Calculated properties

When tetragonal Hf3Si (No. 82) is calculated with r2SCAN+D3(BJ)-ATM, the theoretical bandgap is 0.00 eV.
We ran LDA on the (100) surface of ScAlO3 perovskite (Pnma) (5.2 Å film) and found that its theoretical bandgap is 3.06 eV.
We ran HSE on pyrite-type GeN2 and found that its theoretical bandgap is 3.95 eV.
We ran HSE on a (101)-oriented surface of tetragonal Ti3InAl2 (No. 123) (8.4 Å thick film) and found that its theoretical bandgap is 0.00 eV.
We ran HSE on the (001) surface of CsZnBr3 (C2/m) (17.4 Å film) and found that its theoretical bandgap is 5.19 eV.
We ran MS-PBEl on MgAuAg3 (Cmcm) and found that its theoretical bandgap is 0.00 eV.
When orthorhombic Ti2VO6 (No. 58) is calculated with LDA, the theoretical bandgap is 0.00 eV.
When a (11-20) film of InGaTe (about 8 Å thick) is calculated with optB88-vdW, the theoretical bandgap is 0.00 eV.
When monoclinic AgInSn3 (No. 12) is calculated with r²SCAN, the theoretical bandgap is 0.00 eV.
We ran vdW-DF2 on tetragonal Cu8P (No. 139) and found that its theoretical bandgap is 0.00 eV.
We ran GGA-PBEsol on Y2S2Te (Immm) and found that its theoretical bandgap is 1.67 eV.
We ran r²SCAN on a (100)-oriented surface of tetragonal GdIr2Si2 (No. 139) (6.1 Å thick film) (remark: not the ground state) and found that its theoretical bandgap is 0.00 eV.
When orthorhombic MnNiGe (No. 63) is calculated with r²SCAN, the theoretical bandgap is 0.00 eV.
We ran r²SCAN on a (11-20)-oriented surface of rhombohedral Pb2CdSnTe4 (No. 160) (4.5 Å thick film) and found that its theoretical bandgap is 1.34 eV.
When monoclinic TlInSc2O4 (No. 8) is calculated with sX-LDA, the theoretical bandgap is 2.13 eV.
We ran HISS on a (010)-oriented surface of monoclinic In4AlP2Sb3 (No. 8) (6.5 Å thick film) and found that its theoretical bandgap is 1.02 eV.
When triclinic Ru3Ag2Cu2 (No. 2) is calculated with HSEsol, the theoretical bandgap is 0.00 eV.
When a (001)-oriented surface of orthorhombic Pd8InSn2 (No. 71) (18.2 Å thick film) is calculated with r²SCAN, the theoretical bandgap is 0.00 eV.
We ran HSE on RbWBr6 (R-3m) (remark: doubtful: a missing or small moment may come from starting with too little spin, or none) and found that its theoretical bandgap is 0.00 eV.
When a (100)-oriented surface of orthorhombic CaMgGe (No. 62) (11.1 Å thick film) is calculated with evGW0@r2SCAN (remark: doubtful: the k-points may have missed a band edge, or a crossing of bands), the theoretical bandgap is 0.59 eV.
When a (11-20)-oriented surface of rhombohedral BaSrPtSi (No. 160) (4.3 Å thick film) is calculated with HSE, the theoretical bandgap is 0.00 eV.
We ran HSE12 on a sheet of MnGeTe3 (R-3) (1 layer) and found that its theoretical bandgap is 0.00 eV.
We ran SCAN on K3Ag3SbAs (R3m) and found that its theoretical bandgap is 1.48 eV.
When a (11-20)-oriented surface of hexagonal SrAl2As2 (No. 194) (8.0 Å thick film) is calculated with vdW-DF2, the theoretical bandgap is 0.33 eV.